DFT results

## (100) silicon substrate, originally bare with buckled dimers in a p(2×2) pattern, that has taken up 13.5 × 10¹⁴ Cl atoms cm⁻², recoil ejection of Cl from the surface, T = 0 K, cell area A = 1.18 nm², outward recoil ⊥ surface, outermost Cl bound to 1 surface Si
r2SCAN results
remark: this method missed its lab check on differences between elements' cohesive energies
unrelaxed removal energy of neutral Cl (all atoms fixed): 4.35 eV

## slab of Si0.5Ge0.5(100)-(2×1) with one H at each end of every surface dimer, recoil ejection of SiH from the surface, kick 25° from the outward normal at a random open azimuth to the group SiH as a whole, which has 3 Si-Ge bonds to the surface and whose Si lies 1.47 Å below the highest atom, 1.22 nm² cell at 0 K
HSE06 on r2SCAN geometries results
remark: not checked against measurements
energy to remove a neutral SiH fragment to infinity without any relaxation: 6.60 eV

## SiO2 in the α-cristobalite phase with 4.9 F atoms per nm² on its (101) facet, recoil ejection of O from the surface, kick 50° from the outward normal at a random open azimuth to the O atom, which has 2 O-Si bonds to the surface and lies 1.42 Å below the highest atom, 1.63 nm² cell at 0 K
HSE06 on r2SCAN geometries results
remark: not checked against measurements
unrelaxed removal energy of neutral O (all atoms fixed): 9.27 eV